DFT results

When Sc6Ru5In (Immm) is calculated with DFT (r2SCAN), the mean atomic volume is 17.1 Å³ per atom.